Computed values

## low-density a-InGaZnO₄ (ρ = 5.24 g/cm³), O atom (bonded to 1 In and 2 Zn at 1.90 to 1.99 Å), defect-free, quenched sample 4
r2SCAN results
remark: such values missed their lab check; a learned potential made the glass
nuclear quadrupole coupling constant C_Q of ¹⁷O: 4.98 MHz
quadrupolar asymmetry parameter η_Q: 0.38